Simulation summary

amorphous phase of In-Ga-Zn-O with 1:3:6 cation stoichiometry, O atom (bonded to 1 Ga and 3 Zn at 1.83 to 2.22 Å), defect-free, quenched sample 8; HSE06 on r²SCAN geometries (remark: such values missed their lab check; a learned potential made the glass); quadrupole coupling C_Q of ¹⁷O: 3.42 MHz
reaction Rh(MeCp)(chd)* → Rh(MeCp)* + chd* on Rh(111) precovered with 10.2 H per nm², 1.57 nm² cell, chd: 1,3-cyclohexadiene; RPBE//rev-vdW-DF2 (remark: the saddle is mainly another motion than the bond's breaking; the reactant is unbound in this method, so this means little); activation barrier from the adsorbed reactant: 1.54 eV
self-trapped holes (a peroxide at charge +2) in amorphous Ga-Zn oxide (Ga:Zn = 5:1), Fermi level at the conduction band minimum, against the perfect film; HISS (remark: a learned potential made the glass; not checked against measurements, and a related check on crystals missed); standard deviation over sites at the top of the valence band of the formation energy (charge +2): 0.28 eV
amorphous Al₂O₃ surface with 7.2 fluorine atoms per square nanometer, etch step *AlF2 + HF(g) → *AlF2-F + H (on 1 O) (HF splitting its H-F bond), at a site with one Al that starts bonded to F at 1.65, F at 1.72, O at 1.79 and O at 1.82 Å, 1.11 nm² cell; r²SCAN+rVV10 (remark: one patch of a glass that a learned potential made; one site of one small amorphous model; the surface is metastable, as it has a lower form); length of the new Al-F bond in the product: 1.68 Å